Computed values

clean Cu(111) surface, reaction [C6H5N]H* + SiH2(NEt2)2 → [C6H5N]SiH2(NEt2)* + HNEt2 (SiH2(NEt2)2 = bis(diethylamino)silane) at a full inhibitor layer of aniline (bound by aniline → C6H6N* + ½ H2; 5.4 per nm²), less one molecule per cell,, surface cell area 1.48 nm², p = 10 Pa
functional: transition-state theory on rev-vdW-DF2//r²SCAN+rVV10
remark: not checked against measurements; a higher saddle may lie on the way; an unconfirmed saddle; with estimated vibrations
log10 of the net rate per site in s⁻¹, ignoring competing reactions (150 °C): -25.5
log10 of the net rate per site in s⁻¹, ignoring competing reactions (250 °C): -21.2
log10 of the net rate per site in s⁻¹, ignoring competing reactions (350 °C): -18.2

amorphous HfO2 with 6.7 OH per nm², reaction O-H* + HfCp(OMe)3 → O-Hf(OMe)3* + CpH (HfCp(OMe)3 = (cyclopentadienyl)trimethoxohafnium) at a full inhibitor layer of acetic acid (bound by AcOH + OH* → C2H3O2* + H2O; 6.7 per nm²), less one molecule per cell,, 1.19 nm² cell, gas at 10 Pa
functional: transition-state theory on rev-vdW-DF2//r²SCAN+rVV10
remark: not checked against measurements; a surface atom is drawn up, over an unknown barrier; an unconfirmed saddle; one patch of a glass that a learned potential made; with estimated vibrations
log10 of the net rate per site in s⁻¹, ignoring competing reactions (150 °C): -18.0
log10 of the net rate per site in s⁻¹, ignoring competing reactions (250 °C): -16.0
log10 of the net rate per site in s⁻¹, ignoring competing reactions (350 °C): -14.5